Compound & Symmetry & System & Theory & Result & experiment \\
\hline
wurtzite GaAs & P63mc & - & PBEsol & VRH shear modulus G 42.80 GPa; modulus of elasticity (Hill average) 106.6 GPa; elastic modulus C$_{11}$ 132.7 GPa; elastic modulus C$_{12}$ 45.17 GPa; elastic modulus C$_{13}$ 29.04 GPa & GaAs (F-43m): shear modulus 48.7 GPa, Young's modulus 117 GPa \\
GeSi$_2$O$_6$ & C222 & -0.75% biaxial strain in the (001) plane & LDA & total energy per atom referenced to zero strain 0.538 meV atom⁻¹; mean in-plane stress σ$_∥$ (positive = tensile) -0.808 GPa & - \\
LuYIn$_4$Ga$_2$ & Pmm2 & +3% biaxial strain in the (001) plane, other dimensions held & PBEsol & N(E) within ~0.2 eV of E$_F$ 0.413 states/eV per atom; total energy per atom referenced to zero strain 16.62 meV atom⁻¹; mean in-plane stress σ$_∥$ (positive = tensile) 4.121 GPa & - \\
ordered PdSe$_{0.75}$S$_{1.25}$ & R3 & - & r²SCAN & mean atomic volume 18.4 Å3/atom & - \\
TaVO$_5$ & Pmm2 & +4.5% shear strain between [010] and [001] & LDA & calculated E$_g$^dir 1.173 eV & - \\
ordered HfS$_{0.5}$Se$_{1.5}$ & P3m1 & - & rev-vdW-DF2 & mean atomic volume 24.4 Å3/atom & - \\
ordered CuIn$_{0.5}$Al$_{0.5}$O$_2$ & P$\bar{3}$m1 & -1.5% biaxial strain in the (10-10) plane & SevenNet-l3i5 (machine-learned potential) & total energy per atom referenced to zero strain 5.554 meV atom⁻¹; mean in-plane stress σ$_∥$ (positive = tensile) -4.931 GPa & - \\
Li$_2$MgPb & P6$_3$/mmc & +1.2% biaxial strain in the (10-10) plane & PBEsol & calculated bandgap energy 0.00 eV & - \\
RuIrCuNi & P4mm & - & PBEsol & formation energy per atom 0.06 eV per atom & - \\
TaSiC$_2$ & P3m1 & - & PBE & mean atomic volume 12.5 Å3/atom & - \\
Cd4Se3S & Pm-3m & on the lattice of Sn4Se3S & PBE & calculated bandgap energy 0.00 eV & - \\
CuFe & P$\bar{6}$m2 & - & PBE & calculated bandgap energy 0.00 eV & - \\
TiB$_2$ & P6/mmm & on the lattice of HfB2 & PW91 & N(E) within ~0.2 eV of E$_F$ 0.155 states/eV per atom; mean carrier speed at the Fermi energy 4.256 10⁵ m/s & - \\
B2 NiAl & Pm$\bar{3}$m & -1% biaxial strain in the (001) plane & MEAM (force field) & lowest zone-centre optic mode frequency (negative when imaginary) 306.7 cm⁻¹ & - \\
Hf1 O6 Ru1 Sr2 & I4/m & - & r²SCAN & N(E) within ~0.2 eV of E$_F$ 0.286 states/eV per atom; electron spin polarization in an energy window around E$_F$ -100 %; largest atomic spin magnetic moment 1.450 μB & - \\
SiWO$_5$ & I4mm & - & PET-OMAD-S (machine-learned potential) & mean atomic volume 14.8 Å3/atom & - \\